{"compound": "Na₃Al(PO₄)₂", "space_group": "R3, rhombohedral", "method": "PBEsol", "volume per atom [Å³ per atom]": 11}
{"compound": "RhAsS", "space_group": "P2₁3, cubic", "system": "temperature: 300", "method": "r2SCAN", "r2SCAN-BTE phonon thermal conductivity at 300 K, maximised over all directions [W/m-K]": 29.11, "lowest principal lattice thermal conductivity at 300 K from the phonon Boltzmann equation with r2SCAN force constants [W/m-K]": 29.11, "lattice thermal conductivity anisotropy ratio κ_max/κ_min at 300 K (BTE, r2SCAN)": 1.00, "r2SCAN-BTE orientationally averaged lattice thermal conductivity at 300 K in the isotopically pure limit [W/m-K]": 29.20, "average phonon broadening relative to mode frequency at 300 K from the BTE with the r2SCAN functional [%]": 0.3, "off-diagonal share of the lattice thermal conductivity at 300 K from r2SCAN Boltzmann transport [%]": 0.0}